DFT results

Calculations on ZnO (P63mc) with Ti on 1.39% of the Zn sites (5.9×10²⁰ cm⁻³) (periodic array of neutral dopants, at the undoped r2SCAN lattice, no spin-orbit coupling) with LAK on r2SCAN geometries (remark: not checked against measurements) yield a mean energy of the lowest Ti d level in the conduction band (above the valence band edge) of 2.91 eV, a bottom of the lowest Ti d level in the conduction band (above the valence band edge) of 2.87 eV, a top of the lowest Ti d level in the conduction band (above the valence band edge) of 2.94 eV, a filling of the lowest Ti d level in the conduction band of 0.0 % and a share on Ti of the lowest Ti d level in the conduction band of 70 %.